a Se vacancy with added H near the interface of amorphous Al2O3 on monolayer WSe2, 1.6 Å into the monolayer WSe2 from interface 1 / HSE06+D3(BJ) (remark: one site in one model; one charge is only metastable; the glass itself may hold the carrier; includes a wider rearrangement of the stack; this method missed its lab check) / transition level above valence band of monolayer WSe2 (-1/-2): 2.00 eV